{"compound": "wurtzite GaN", "space_group": "P63mc", "system": "Pt on Ga's site, charge +2, spin 1/2, about Cs symmetry, nucleus: Ga with 4 N at 1.92 to 2.01 Å, 3.21 Å from the atom with the most spin, mean of 4 alike", "method": "DFT-HSE06", "remark": "the isotropic part lacks core polarization", "gallium-69 hyperfine parameter along the principal axis of weakest coupling [MHz]": -16.2, "intermediate-magnitude principal value of the ⁶⁹Ga hyperfine tensor [MHz]": -17.3, "principal value of A(⁶⁹Ga) with the greatest magnitude [MHz]": -19.1}